Simulation summary

| Compound | Case | Method | Remark | Result |
|---|---|---|---|---|
| dissociative attachment process e + AlCl2(NSi2H6) → Cl⁻ + AlCl(NSi2H6) in the gas phase | - | CCSD(T)//ωB97X-D3(BJ) | not checked against measurements | thermochemical threshold E_th(0 K) 1.52 eV |
| fluorinated monoclinic ZrO2(-111), with 18.0 F per nm² | etch step HCl(g) → Cl (on 1 Zr) + H (on 1 O) (HCl splitting its H-Cl bond, starting over Zr and O), 1.33 nm² supercell | rev-vdW-DF2//r2SCAN+rVV10 | not checked against measurements; the surface is metastable, as it has a lower form | adsorption energy E_ads before reaction (negative = exothermic) -0.30 eV; reaction energy from separated reactants to product 0.66 eV |
| otherwise clean Si(001)-2×1, with its top layer of Ge | reaction BH2* → BH* + H* (decomposition of an adsorbed fragment; the group's H moves to a surface Ge atom that is three or more bonds from its site, and its B atom bonds to a surface Ge atom that is bonded to its site) at the two atoms of one dimer (Ge-BH2 and Ge-H), 2.36 nm² cell | HSE06-D3(BJ)//r2SCAN+rVV10 | not checked against measurements; the surface rearranged as it relaxed | net energy change on reaction, ΔE 0.58 eV; reaction energy to the product at the most stable site found -0.23 eV |
| shorted MIM capacitor with a wurtzite ZnO(0001) dielectric and Au(111) electrodes | 8 cation planes thick, fcc Au strained to fit the film, abrupt single-domain model, at the interface that the polarization points away from | r2SCAN+rVV10 | not checked against measurements; an electrode reconstructed | areal density of contacts between oxygen in the film and gold in the electrode 11.1 per nm²; length of the shortest contact between oxygen in the film and gold in the electrode 2.35 Å; average contact length d_avg from oxygen in the film to gold in the electrode 2.38 Å; areal density of contacts between zinc in the film and gold in the electrode 3.7 per nm²; length of the shortest contact between zinc in the film and gold in the electrode 2.89 Å; average contact length d_avg from zinc in the film to gold in the electrode 2.89 Å |